Simulation summary

When CoIrAl2O8 (Immm) is calculated with OFR2 (remark: doubtful), the enthalpy of formation is -1.77 eV atom⁻¹.

We ran r2SCAN on Ba2OHI (C2/m, #12) and found that its enthalpy of formation is -2.05 eV atom⁻¹.

When quadruple perovskite YMn3Al4O12 is calculated with HSE06 (remark: not the ground state), the enthalpy of formation is -2.77 eV atom⁻¹.

When Zr6InC (R-3, #148) is calculated with r2SCAN, the enthalpy of formation is -0.37 eV atom⁻¹.

When Sc9Bi3CN2 (P-3m1, #164) is calculated with TM (remark: doubtful: it includes the strain energy of another functional's geometry), the enthalpy of formation is -0.96 eV atom⁻¹.

When ScGe3 (Cmcm, #63) is calculated with PBEsol, the enthalpy of formation is -0.48 eV atom⁻¹.

We ran PBEsol on YSc5S6 (C2/m, #12) and found that its enthalpy of formation is -2.03 eV atom⁻¹.

When ScVB4 (P6/mmm) is calculated with PBEsol, the enthalpy of formation is -0.90 eV atom⁻¹.

We ran PBEsol on Hf2Mn3Ge4 (Fmmm, #69) and found that its enthalpy of formation is -0.45 eV atom⁻¹.

When ZnGaAlO4 (Imma, #74) is calculated with LDA, the enthalpy of formation is -2.50 eV atom⁻¹.

When RbK3Te2Br8I4 (Pm, #6) is calculated with PET-OMAD-S+D3(BJ) (machine-learned potential), the enthalpy of formation is -1.23 eV atom⁻¹.

When rhombohedral perovskite BiAlO3 is calculated with PBEsol, the enthalpy of formation is -2.21 eV atom⁻¹.

We ran rVV10 on Ta3C2N (Ama2) (remark: doubtful: it includes the strain energy of another functional's geometry) and found that its enthalpy of formation is -0.51 eV atom⁻¹.

When Ru3Pd3Al2Ga4 (C2/m, #12) is calculated with r2SCAN, the enthalpy of formation is -0.65 eV atom⁻¹.

We ran PBEsol on K2Ni3Se4 (Fddd, #70) and found that its enthalpy of formation is -0.62 eV atom⁻¹.

When CsKNa2Te2 (P-3m1, #164) is calculated with PBEsol, the enthalpy of formation is -0.98 eV atom⁻¹.

We ran SevenNet-l3i5 (machine-learned potential) on Sr6Co2C6P5N (Pm, #6) and found that its enthalpy of formation is -0.32 eV atom⁻¹.

We ran PBEsol on HfZrO (P3m1, #156) and found that its enthalpy of formation is -1.86 eV atom⁻¹.

When KRbCo4Se4 (Cmmm, #65) is calculated with MACE-MPA-0 (machine-learned potential), the enthalpy of formation is -0.49 eV atom⁻¹.

We ran r2SCAN+SOC on PtGe2 (Pnnm) (remark: doubtful: it includes the strain energy of another functional's geometry) and found that its enthalpy of formation is -0.31 eV atom⁻¹.

We ran LAK on Na4MgGe2Se6 (C2, #5) (remark: doubtful: it includes the strain energy of another functional's geometry) and found that its enthalpy of formation is -1.00 eV atom⁻¹.

When Fe2PdMnCo5 (Cm, #8) is calculated with PET-OMat-S (machine-learned potential), the enthalpy of formation is 0.06 eV atom⁻¹.

When Sr2MgZn (P4/mmm, #123) is calculated with MACE-MPA-0 (machine-learned potential), the enthalpy of formation is -0.12 eV atom⁻¹.

When Sn3Se4 (C2/m, #12) is calculated with TM (remark: doubtful: it includes the strain energy of another functional's geometry), the enthalpy of formation is -0.41 eV atom⁻¹.